Simulation summary

formula; symmetry; case; method; remark; result
InSbTe₃; No. 62; ultrathin sheet, 3 monolayers; BEEF-vdW; -; harmonic mean of the directional hole effective masses 0.361 m_0
AlGa₄ScN₆; No. 156; neutral v_N defect (site 4 of 6), relative to the pure elements, supercell of 36 atoms; PBEsol; -; ΔEf 3.58 eV
Ta2W4Mo; Cm; (010) surface, 9.0 Å film; HSE06; -; work function 4.76 eV
Cu₂HfSc₃; No. 123; (110) facet, 4.5 Å slab; HSE06; -; calculated E_gap 0.00 eV
SnCd₂O₄; No. 55; Ge_Cd defect, doped with 6.25% germanium; HSE06; -; "calculated largest spacing between adjacent energy levels near the Fermi level 1.254 eV; calculated energy of the lowest unoccupied state relative to the highest occupied state 1.254 eV"
Os₂NpSi₂; No. 139; (100) facet, 6.2 Å slab; PBEsol+SOC; -; magnetic moment 0.70 Bohr magnetons per atom
ordered Zr₀.₅Ti₀.₅Se₂; No. 10; C_Se defect (next to 1 Ti and 2 Zr), 1/16 substitution; LDA; doubtful: it includes the strain energy of another functional's geometry; ΔE_sub 3.87 eV
SnNbHf; No. 139; (001) facet, 22.7 Å slab; rev-vdW-DF2; -; electronic DOS in a window of about ±0.2 eV centered on the Fermi energy 0.539 states/eV per atom
RhLaSi; No. 198; (001) facet, 9.5 Å slab; PBEsol; -; surface energy 1.47 J/m^2
Zn₂SrCs₂Se₄; No. 12; -; r2SCAN; -; heat of formation -1.41 eV atom⁻¹
MgLa2Al; P4/mmm; neutral Mg-on-Al antisite, 32-atom cell; HSE06; -; electronic DOS in a window of about ±0.4 eV centered on the Fermi energy 0.653 states/eV per atom
TaSn2S2Se4; P3m1; neutral Se-on-S antisite (next to 3 Sn), 36-atom cell; rVV10; -; electronic DOS in a window of about ±0.4 eV centered on the Fermi energy 0.308 states/eV per atom
Rh₃Cr; No. 221; Fe_Rh defect, 1/24 substitution; r2SCAN; doubtful; "electronic DOS in a window of about ±0.4 eV centered on the Fermi energy 0.980 states/eV per atom; degree of spin polarisation around EF 26.09 %"
Cs2CaF4; I4/mmm; Rb substituting for Cs, 1 in 10; rev-vdW-DF2; -; "calculated largest spacing between adjacent energy levels near the Fermi level 6.144 eV; calculated energy of the lowest unoccupied state relative to the highest occupied state 6.144 eV"
Cu3BiS4; Pmn21; Sn substituting for Bi, 1 in 4; r²SCAN+D3(BJ)-ATM; doubtful: it includes the strain energy of another functional's geometry; ΔE_sub -1.08 eV
InAlPSb; Cc; (010) surface, 17.0 Å film; HISS+SOC; -; calculated E_gap 1.64 eV
ordered Cs₀.₅K₀.₅C; No. 62; (010) facet, 5.9 Å slab; SG4; -; EA 0.61 eV
ordered TaW₄.₅Mo₀.₅; No. 164; -; r2SCAN; -; electronic DOS in a window of about ±0.4 eV centered on the Fermi energy 0.374 states/eV per atom
Cu₃Ag₂Pt; No. 160; (112̄0) facet, 5.4 Å slab; EAM (force field); -; surface energy 1.59 J/m^2
GaRh₄La₂As₃; No. 21; Pd_Rh defect (site 2 of 3), 1/12 substitution; r²SCAN+SOC; -; electronic DOS in a window of about ±0.4 eV centered on the Fermi energy 0.611 states/eV per atom
AlMn₂O₆; -; (101̄0) slab, ≈8-Å-thick layer with the outermost Mn substituted by Zn, indices in the ordered crystal's lattice basis; r2SCAN; -; calculated E_gap 0.00 eV
RhCu5; P4/mmm; -; r2SCAN; -; V/N 11.9 Å³ per atom
GaNi₃Mn; No. 15; (001) facet, 8.2 Å slab; PBEsol; -; "mean nearest-neighbour distance 2.429 Å; film thickness (nucleus to nucleus) 6.439 Å; minimum distance between any two atoms 2.408 Å"
MoNb₂Se₄Te₂; No. 156; Ta_Nb defect (site 2 of 2), doped with 25% tantalum; LDA; doubtful: a missing or small moment may come from starting with too little spin, or none; "net magnetic moment of the simulation cell (spin only) 0.002 μB; maximum site-projected spin moment 0.004 μB"